Computed values

## an O vacancy with added N near the interface of amorphous Al2O3 on amorphous InGaZn4O7, 0.2 Å into the amorphous InGaZn4O7 from interface 2
TASK results
remark: one site in one model; a metastable level in HSE06; the glass itself may hold the carrier; includes a wider rearrangement of the stack; the same calculation in HSE06 missed its lab check
(+3/+2) charge transition level above the VBM of amorphous InGaZn₄O₇: 1.38 eV
(+2/+1) charge transition level above the VBM of amorphous InGaZn₄O₇: 2.00 eV

## Ga on Hf's site near the interface of amorphous HfO2 on amorphous InGaZn4O7, 0.4 Å into the amorphous HfO2 from interface 2, at a site bonded to 7 O
TASK results
remark: one site in one model; a metastable level in HSE06; involves a charge at which the stack's own anions bond to each other; the same calculation in HSE06 missed its lab check
(+1/0) charge transition level above the VBM of amorphous InGaZn₄O₇: 0.93 eV